Sr2ScRhO6 (Fm-3m)
functional: DFT (r2SCAN)
calculated bandgap energy: 0.0 eV

BiGeTe3 (P2_1/m)
functional: r²SCAN+rVV10
calculated bandgap energy: 0.0 eV

Tl2FeHfO6 (R3)
functional: hybrid DFT (HSE06)
calculated bandgap energy: 0.2 eV

Cr(SO4)F (C2/c)
functional: hybrid DFT (HSE06)
calculated bandgap energy: 4.7 eV